First-principles data

We ran rVV10 on In3Ga5Se5S3 (P3m1) (+0.75% biaxial strain in the (0001) plane) and found that its elastic strain energy is 0.833 meV per atom and its average in-plane stress (tensile positive) is 0.668 GPa.
We ran DFT-PBEsol on ordered ZnS0.5Se0.5 (P-4m2, #115) (+2.4% biaxial (001) strain at constant perpendicular cell length) and found that its elastic strain energy is 11.04 meV per atom and its average in-plane stress (tensile positive) is 3.378 GPa.
We ran DFT-PBEsol on Ag2HgSnS2Se2 (Fmm2, #42) (+2.4% biaxial (001) strain at constant perpendicular cell length) and found that its elastic strain energy is 10.35 meV per atom and its average in-plane stress (tensile positive) is 2.557 GPa.
When BaHgAsH (P4/nmm) (-1% biaxial strain in the (001) plane) is calculated with PET-MAD-S 1.6 (machine-learned potential), the elastic strain energy is 0.559 meV per atom and the average in-plane stress (tensile positive) is -0.398 GPa.
When GeC (R-3m) (-1.5% biaxial strain in the (0001) plane, other dimensions held) is calculated with PET-OMat-S (machine-learned potential), the elastic strain energy is 7.765 meV per atom and the average in-plane stress (tensile positive) is -6.761 GPa.
We ran SevenNet-0+D3(BJ) (machine-learned potential) on orthorhombic Sb2Se3 ((010) plane strained biaxially by -1%) and found that its elastic strain energy is 0.637 meV per atom and its average in-plane stress (tensile positive) is -0.401 GPa.
We ran DFT-PBEsol on Y2AlInO6 (Cm) (-3% biaxial strain in the (100) plane, other dimensions held) and found that its elastic strain energy is 29.75 meV per atom and its average in-plane stress (tensile positive) is -13.41 GPa.
When KBr2 (C2/m) (+3% biaxial strain in the (100) plane) is calculated with DFT-PBEsol, the elastic strain energy is 2.619 meV per atom and the average in-plane stress (tensile positive) is 0.346 GPa.
When Pt2P3N (P2_1, #4) (under uniaxial strain of -4.5% in the [010] direction, other dimensions fixed) is calculated with MACE-MPA-0 (machine-learned potential), the elastic strain energy is 24.84 meV per atom and the uniaxial stress (+ tensile, − compressive) is -12.93 GPa.
When Zn4SeSPo2 (I-4) (+1% uniaxial strain along [110]) is calculated with DFT-PBEsol, the elastic strain energy is 0.496 meV per atom and the uniaxial stress (+ tensile, − compressive) is 0.618 GPa.
When Li2PtH6 (Fm-3m, #225) (+3.6% biaxial (001) strain at constant perpendicular cell length) is calculated with optB88-vdW, the elastic strain energy is 5.179 meV per atom and the average in-plane stress (tensile positive) is 2.549 GPa.
We ran DFT (LDA) on RuAl2 (Fddd, #70) (-1.5% axial strain in the [010] direction) and found that its elastic strain energy is 3.141 meV per atom and its uniaxial stress (+ tensile, − compressive) is -5.100 GPa.
We ran r²SCAN+rVV10 on Cr2Co (Fd-3m, #227) (-1.5% biaxial (111) strain at constant perpendicular cell length) and found that its elastic strain energy is 9.591 meV per atom and its average in-plane stress (tensile positive) is -9.505 GPa.
When SnSi7 (Amm2) (+2.25% uniaxial strain along [001], other dimensions held) is calculated with DFT-PBEsol, the elastic strain energy is 4.574 meV per atom and the uniaxial stress (+ tensile, − compressive) is 2.995 GPa.
When Y2CoPtB (P4/mmm, #123) ((110) plane strained biaxially by -1.5%) is calculated with MACE-MPA-0 (machine-learned potential), the elastic strain energy is 5.441 meV per atom and the average in-plane stress (tensile positive) is -3.165 GPa.
We ran DFT-PBEsol on cubic InN ((001) plane strained biaxially by -2.4%) and found that its elastic strain energy is 8.018 meV per atom and its average in-plane stress (tensile positive) is -3.471 GPa.